First-principles data

PET-OMat-S (machine-learned potential) run on GeMn2S4 (I-42m) (remark: doubtful: it relaxed to a cell whose proportions differ from the given one's by over 8%) finished: lowest zone-center optical phonon frequency (negative if imaginary) = 84.85 cm-1
SevenNet-l3i5 (machine-learned potential) run on B2HfO6Sr (R-3c) finished: lowest zone-center optical phonon frequency (negative if imaginary) = 47.60 cm-1
r²SCAN run on CuZn2AlS4 (I-4) finished: lowest zone-center optical phonon frequency (negative if imaginary) = 91.14 cm-1
LDA run on Sc2SbSe (R-3m) finished: lowest zone-center optical phonon frequency (negative if imaginary) = 149.9 cm-1
rVV10 run on orthorhombic antimony triselenide (Pnma), -3% isotropic strain within the (010) plane finished: lowest zone-center optical phonon frequency (negative if imaginary) = 15.46 cm-1
GGA-PBEsol run on AcScSeO6 (P312) finished: lowest zone-center optical phonon frequency (negative if imaginary) = 76.81 cm-1, average high-frequency dielectric constant = 4.162, directionally averaged long-wavelength refractive index = 2.040, linear birefringence (e-ray index minus o-ray index) = -0.122
rev-vdW-DF2 run on AsHgSb (P3m1) finished: lowest zone-center optical phonon frequency (negative if imaginary) = 52.29 cm-1
PET-OMat-S (machine-learned potential) run on Ta2VMo3 (P4/mmm) finished: lowest zone-center optical phonon frequency (negative if imaginary) = 62.96 cm-1